DFT results

Crystal, Symmetry, System, Functional, Result
Co3Al2Si, P4/mmm, compare: elements, RPBE, RPBE equilibrium volume 11.58 Å3/atom; RPBE formation energy -0.535 eV atom⁻¹; largest magnetic moment on any atom in GGA-RPBE 0.57 μ_B
Ga₄Rh₄Ca₃, I4̄3m, compare: mixture, RPBE, RPBE equilibrium volume 21.03 Å3/atom; RPBE formation energy -0.651 eV atom⁻¹
PdCaSi, P2₁/c, compare: mixture, RPBE, RPBE equilibrium volume 20.48 Å3/atom; RPBE formation energy -0.749 eV atom⁻¹
Ni₆NbTe₂, I4mm, compare: mixture, RPBE, RPBE equilibrium volume 15.64 Å3/atom; RPBE formation energy -0.183 eV atom⁻¹
ordered Hf₀.₅Ti₀.₅C, R3̄m, compare: mixture, RPBE, RPBE equilibrium volume 11.61 Å3/atom; RPBE formation energy -0.782 eV atom⁻¹
Sn₂MgLa, I4̄2m, compare: mixture, RPBE, RPBE equilibrium volume 28.47 Å3/atom; RPBE formation energy -0.543 eV atom⁻¹
ZrCaGe₂O₇, C2, compare: mixture, RPBE, RPBE equilibrium volume 14.23 Å3/atom; RPBE formation energy -2.294 eV atom⁻¹
La2Th2C3, R-3m, compare: elements, RPBE, RPBE equilibrium volume 23.87 Å3/atom; RPBE formation energy -0.230 eV atom⁻¹